Calculated properties

r²SCAN gives a scandium atom occupying an iron lattice site (Sc_Fe) in rhombohedral bismuth ferrite (1/8 substitution) a net spin moment of the cell of 5 μB and a largest spin moment on one atom of 3.916 μB.